hybrid DFT (HSE06) predicts that V_O close to the interface in SiO2/Si(001) model 2 (5.2 Å from interface 1 in a-SiO2, coordinated by 2 Si) (remark: one site in one model; shallow levels aren't counted) has a stable charge state throughout the Si band gap of 0.00 e.